Calculated properties

At the DFT (r2SCAN) level, the aluminum–silicon complex (AlZr–SiZr) in m-ZrO₂ (q = -1) shows a net atomic charge from Bader analysis for one Zr atom 4.0 Å from the center of the defect of 2.65 e, a net atomic charge from Bader analysis for one O atom 4.5 Å from the center of the defect of -1.29 e and a net atomic charge from Bader analysis for one Zr atom 5.4 Å from the center of the defect of 2.65 e. At the DFT (r2SCAN) level, N on O's site next to Zr on Al's site in alpha-Al2O3 (space group R-3c) (charge 0, atom: Zr with 1 N at 1.91 Å and 5 O at 2.01 to 2.24 Å, part of the defect) shows a ground-state q_Bader(Zr) of 2.51 e.